- pseudomorphic V on Ni(110): rev-vdW-DF2 (remark: the same calculation in r2SCAN+rVV10 missed its lab check on wetting; the program warned about an electronic state) energy cost per atom of growing monolayer 2 from strain-free bulk metal 0.10 eV, energy cost per atom of growing monolayer 3 from strain-free bulk metal 0.16 eV, monolayer binding energy per adatom, relative to atoms in vacuum, for the first ML (> 0 if bound) 5.55 eV, energy change per atom on swapping the first monolayer with the substrate's outermost layer -0.50 eV
- polar orthorhombic (Pca21) Hf0.5Zr0.5O2 with Sc on 6.25% of the cation sites and compensating vacancies on 1.56% of the O sites, (001) film at -1% biaxial strain, one quasi-random Hf15Zr15Sc2O63 cell, uniform polarization reversal through the tetragonal structure: r²SCAN+rVV10 mean anion displacement between the two polarization states, relative to the cations 0.556 angstrom, path-averaged effective charge of an anion -2.00 e
- GaN in P63mc, Si on Ga's site at the threading edge (a-type) dislocation, Burgers vector 1/3⟨11-20⟩, line along [0001], glide plane (1-100), core structure: 8 ring, one defect per 10.4 Å of line: HSE06 on r²SCAN geometries (remark: the same calculation in r2SCAN missed its lab check in Si; the clean core has a lower form, which was corrected for) E_b to the dislocation (E_b > 0 attractive), E_F − E_VBM = 0.65 eV 1.08 eV, E_b to the dislocation (E_b > 0 attractive), E_F − E_VBM = 2.84 eV 2.19 eV
- La3Al in #221: PBEsol + Boltzmann transport with electron-phonon scattering (remark: the same calculation in r2SCAN missed its lab check on Hall coefficients for a constant mean free path; the lattice has imaginary phonons at 295 K in one or more functionals; the mean free path is too short for Boltzmann transport to be reliable; the phonons aren't converged) low-field Hall coefficient R_0 at T = 295 K -0.536 ×10⁻¹⁰ m³/C, 295 K carrier Hall mobility (phonon scattering only) 0.54 cm²/Vs
- cleavage of hydrogen from surface-bound Ti(CH3), with Ti(CH2) and H both staying adsorbed, on C54-TiSi2(111) terminated by silicon: optB88-vdW//rev-vdW-DF2 (remark: this method puts whole depositions too far uphill) ΔE_rxn (species adsorbed separately) 0.29 eV
- sinoite (Si2N2O), boron–hydrogen complex (B_Si–H_i), defect charge of 0: DFT-r2SCAN Bader charge of one Si atom 3.8 Å from the defect center 3.12 e, Bader charge of one N atom 3.8 Å from the defect center -2.31 e, Bader charge of one O atom 3.9 Å from the defect center -1.64 e, Bader charge of one N atom 4.2 Å from the defect center -2.31 e
- 4H-SiC in P63mc, vacancy of Si, on the hexagonal site of Si, net spin 2 μB at charge 0 and 3 μB at charge -1, in a metastable form at charge 0: r²SCAN + one-dimensional multiphonon theory with HSE06 coupling (remark: may be a broken-symmetry spin state; other routes probably dominate; such values missed their lab check badly, and real capture can be far faster) direct multiphonon hole capture cross-section at room temperature, charge state -1 1.4e-16 cm²
- amorphous TiO2 with 4.1 OH per 100 Å² of surface, reaction O-H* + RuCpEt(CO)2 → O-RuEt(CO)2* + CpH (RuCpEt(CO)2 = dicarbonyl(cyclopentadienyl)(ethyl)ruthenium), supercell area of 1.46 nm²: r²SCAN+rVV10 (remark: one patch of a glass that a learned potential made) QTAIM charge of the reacting O atom at the transition state -1.10 e, QTAIM charge of the reacting H atom at the transition state 0.40 e, QTAIM charge of the reacting Ru atom at the transition state 0.98 e
- clean W(110), reaction HfCl4 → HfCl3* + Cl* at a full inhibitor layer of acetylacetone (enol) (bound by Hacac → C5H7O2* + ½ H2; 2.7 per nm²), supercell area of 1.48 nm²: optB88-vdW//r²SCAN+rVV10 (remark: not checked against measurements) reaction energy from the separated reactants to the adsorbed products -0.18 eV
- amorphous In-Zn-O with In:Zn = 5:1, metal with a share of the trapped electrons at an O vacancy (charge 0): LAK ΔSCF on r²SCAN geometries (remark: not checked against measurements; a learned potential made the glass; most sites may ionize in a larger cell; some sites aren't minima in HSE06; some sites include a lasting rearrangement of the glass) site-averaged In 3d CLS in 5-fold oxygen coordination (4 sites, site BE minus mean In BE in the defect-free film) -0.46 eV
- gas-phase abstraction Ru(C2H5)Cp(CO)2 + OH → Ru(C2H4)Cp(CO)2 + H2O: ωB97X-D3(BJ) entropy of reaction at 298 K and 1 bar 17.9 J/(mol K), zero-point vibrational energy contribution to the heat of reaction -5.5 kJ mol⁻¹
- one Pt atom on free-standing pristine monolayer 1H-TaS2: r²SCAN+rVV10 on rev-vdW-DF2 geometries (remark: not checked against measurements; noisy, as this method makes the sheet falsely magnetic) through-sheet diffusion barrier from where the atom lands 2.45 eV, penetration barrier through the sheet from the most stable site 2.66 eV
- fluorinated MgO(111), with 13.1 bridging F per nm²: PBEsol ΔSCF on r²SCAN+rVV10 geometries (remark: its lab check passed, but had no case like this; its calibration, in a metal, may not carry over) bulk-like Mg 2p3/2 binding energy at about 3 Å depth (vacuum-level reference, calibrated using one measured line) 55.66 eV
- B-F bond rupture in [B(OH)2F-F]⁻ by H3O⁺ attack (aqueous acid hydrolysis), dissociative route in 1 M etchant with 3 extra explicit solvent waters: PBE0-D3(BJ)/SMD//B3LYP-D4 (remark: this method missed its lab check) largest free energy barrier at 25 °C measured from the reactants or any preceding minimum 49.5 kJ mol⁻¹, log10 of the per-bond transition state theory rate in s⁻¹ at 25 °C in 1 M etchant 4.1
- amorphous In-Zn-O with In:Zn = 1:1, O atom (bonded to 3 In and 1 Zn; 1.74 Å from the defect) at interstitial H (charge -1; as a hydroxyl; nearest metals In at 2.6 Å, In at 2.6 Å, Zn at 2.7 Å, In at 2.7 Å and In at 2.9 Å): LAK on r²SCAN geometries (remark: such values missed their lab check; a learned potential made the glass; it may ionize in a larger cell; metals trap two of the electrons, and in HSE06 such forms are almost never as stable as charge +1; the sign means little, as η is near 1) C_Q (e²qQ/h) of ¹⁷O 2.43 MHz
- CuAl in C2/m, Mg on Cu's site, the 4i Cu site whose nearest neighbor is Al at 2.38 Å, cell with β = 125°: RPBE + defect scattering theory (remark: not checked against measurements) Δρ_0,avg/c in the dilute limit 2.02 μΩ cm per at.%
- gaseous tris(isopropylcyclopentadienyl)lanthanum (La(iPrCp)3), C atom (bonded to 3 C and La; one of 3 alike), in the isolated-molecule limit: RPBE ΔSCF on r²SCAN+rVV10 geometries (remark: its lab check passed, but lacked some of these elements) C 1s core-electron binding energy (CEBE) relative to vacuum after calibration to a single measured line 289.29 eV, E_B(C 1s) − E_B(C 1s of C bonded to 4 H in gas-phase CH4) -1.55 eV
- gaseous Ir(CO)3, name: tricarbonyliridium: ωB97M-V//ωB97X-D3(BJ) rms radius of the hole orbital for vertical ionization 1.8 angstrom
- amorphous indium gallium zinc oxide with an atomic ratio of In:Ga:Zn = 5:1:6, O atom (bonded to 1 In and 3 Zn; 3.80 Å from the defect) at an O vacancy (charge 0; the missing O was bonded to 1 In, 1 Ga and 2 Zn; nearest metals Ga at 1.5 Å, In at 2.0 Å, Zn at 2.1 Å, Zn at 2.8 Å and Zn at 2.9 Å): DFT-r2SCAN (remark: not checked against measurements; a learned potential made the glass; with the core hole its sign may differ) O 1s binding energy shift without final-state effects, relative to the O average in the defect-free film 0.21 eV, change in the atom's initial-state O 1s binding energy on introducing the defect -0.22 eV
- bond scission of adsorbed CF3C(O)CC(O)O that gives CF3C(O)CCO* and O* on copper (111): rev-vdW-DF2 (remark: not checked against measurements) ΔE_rxn (species adsorbed separately) 0.22 eV
- gas-phase reaction GeMe3Br → GeMe2Br + Me: CCSD(T)//PBE0-D3(BJ) BDE_298 336.5 kJ mol⁻¹
- aqueous [In(CH4N2O)(H2O)5]³⁺, octahedral, singlet, ligand bound by 1 carbonyl O; ligand, in any protonation state: urea: ωB97M-V/SMD//B3LYP-D4 with 12 explicit outer waters combined IAO charge of all outer-sphere H2O molecules 0.85 e
- amorphous-phase Ga2O3, O vacancy (charge +1; the missing O was bonded to 3 Ga; nearest metals Ga at 1.7 Å, Ga at 2.3 Å, Ga at 3.1 Å, Ga at 3.3 Å and Ga at 3.6 Å): HSE06 on r²SCAN geometries (remark: not checked against measurements; a learned potential made the glass; this form is never the stable one in HSE06) standard deviation σ of the entire In, Ga and H hyperfine pattern in ESR 166.9 mT, RMS field spread σ_B of the whole In, Ga and H EPR hyperfine pattern about its center of gravity (largest single-nucleus contribution excluded) 3.1 mT, normalized participation ratio of the spin density (~180-atom cell) 0.018
- gas-phase dissociation Si(CH2Ph)Cl3⁺ → Si(CH2Ph)Cl2 + Cl⁺: ωB97M-V//ωB97X-D3(BJ) (remark: not checked against measurements) energy change on dissociation at 0 K 9.24 eV